DFT results

Task: estimate the DFT (r2SCAN) result for ZnGe(SO4)3 (R3c).
Answer: shear modulus 40 GPa and Young's modulus 102 GPa

Task: estimate the DFT (r2SCAN) result for Ag3Se4Cl (R3m).
Answer: bulk modulus 38 GPa

Q: What does DFT (r2SCAN) give for Cd4In2O7 (P63/mmc)?
A: The magnetic moment is 0.0 μB per atom.

Task: estimate the r2SCAN+rVV10 result for the (010) surface plane of CdAg2GeTe3S (No. 8) (remark: perhaps lowered by a distortion).
Answer: surface energy 0.5 J/m²

Q: What does DFT (r2SCAN) give for ilmenite-type cadmium metagermanate?
A: The magnetic moment is 0.0 μB per atom.

Q: What does DFT (r2SCAN) give for Cr5S8 (No. 12)?
A: The density is 3.80 g/cm³, the energy above competing phases is 29 meV/atom, the cohesive energy is 4.13 eV/atom and the states at Fermi level is 0.20 per eV per atom.

Task: estimate the DFT (r2SCAN) result for the (100) surface plane of Ga3Co2Sr (No. 63).
Answer: surface energy 1.0 J/m²

Q: What does hybrid DFT (HSE06) give for SiSeS (No. 14)?
A: The calculated least direct gap is 3.72 eV and the calculated band gap with spin-orbit coupling is 3.69 eV.